Computed values

Pb4SnSe2Te3 (space group I4mm), (100) surface, 4.4 Å film | DFT (PBEsol) | ionization energy: 4.64 eV
TiMo2Se6 (space group P3m1), Sb substituting for Se (site 6 of 6), 1 in 24 | HSE06 hybrid DFT (remark: doubtful: it includes the strain energy of another functional's geometry) | substitutional energy: 2.18 eV
MgIrZn2 (space group No. 139), platinum replacing iridium, 1 in every 9 substituted | r2SCAN meta-GGA | D(E) averaged from about 0.4 eV below to about 0.4 eV above EF: 0.320 states/eV per atom
TiAuZnGa (space group No. 47), magnesium replacing zinc, 1 in every 8 substituted | DFT (PBEsol) | D(E) averaged from about 0.4 eV below to about 0.4 eV above EF: 0.599 states/eV per atom
Ta (elemental tantalum) (space group No. 194) | DFT (PBEsol) | D(E) averaged from about 0.4 eV below to about 0.4 eV above EF: 0.716 states/eV per atom
Pd2Ni2Zn3 (space group R-3m), (001) surface, 12.0 Å film | HSE06 hybrid DFT | D(E) averaged from about 0.2 eV below to about 0.2 eV above EF: 0.374 states/eV per atom
Pd2Ni2SnGe (space group No. 2) | r2SCAN meta-GGA | ΔEf: -0.34 eV per atom
NaBa2O6I (space group No. 139), sulfur replacing oxygen, 1 in every 18 substituted | TPSS (remark: doubtful: it includes the strain energy of another functional's geometry) | substitutional energy: 3.07 eV
RhPt3 (space group No. 221), (1 1 1) facet, 6.7-Å-thick slab | WC | work function Φ: 5.62 eV
Hf3Te2 (space group No. 139) | SevenNet-0 (machine-learned potential) (remark: doubtful: it includes the strain energy of another functional's geometry) | ΔEf: -0.62 eV per atom
CuGa2AsTe2, (100)-oriented film, ≈10-Å-thick layer, indices in the ordered crystal's lattice basis | DFT (PBEsol) | electron affinity (EA): 4.12 eV
Ca2MoO5 (space group No. 5) | r2SCAN meta-GGA | atomic volume: 15.0 Å^3/atom